Calculations on orthorhombic UAm2N4 (Pbam) with r2SCAN meta-GGA yield a site moments (U) of 0.20 μB and a site moments (Am) of 5.44 μB.
Calculations on Rb3LiCd2F9 (P-3m1) with r2SCAN meta-GGA yield a site moments (Cd) of 0.11 μB.